We ran HSE on ZrSe₃ (P2₁/m) and found that its isolated monolayer bandgap (HSE06) is 0.91 eV.